With r2SCAN with semicore states, we obtain for an O atom (bonded to 1 In, 1 Ga and 1 Zn at 1.83 to 2.12 Å) in amorphous In-Ga-Zn oxide (In:Ga:Zn = 3:1:2) (defect-free, quenched sample 4) (remark: such values missed their lab check; a learned potential made the glass) a quadrupole coupling C_Q of ¹⁷O of 4.86 MHz.